DFT results

A Si-for-P substitution in B8 AlP (Si doping level: 6.25%) was studied in GGA-PBEsol, where its electronic density of states near the Fermi level (within about 0.4 eV) equals 0.236 states/eV per atom. Ti$_{3}$Fe$_{8}$Al (space group R3m) was studied in GGA-PBEsol (remark: doubtful), where its electronic density of states near the Fermi level (within about 0.4 eV) equals 0.988 states/eV per atom, its spin polarization near the Fermi level equals -6.28 % and its largest single-site spin moment (m$_{max}$) equals 1.648 μ_B. Ni$_{6}$MnFe$_{5}$ (space group Cm) was studied in HSE06, where its electronic density of states near the Fermi level (within about 0.4 eV) equals 0.313 states/eV per atom, its spin polarization near the Fermi level equals -27.59 % and its largest single-site spin moment (m$_{max}$) equals 3.767 μ_B. Cd substituting for Au in Y2Rh3Au (space group R-3m) (1 in 4) was studied in BEEF-vdW, where its electronic density of states near the Fermi level (within about 0.4 eV) equals 0.800 states/eV per atom.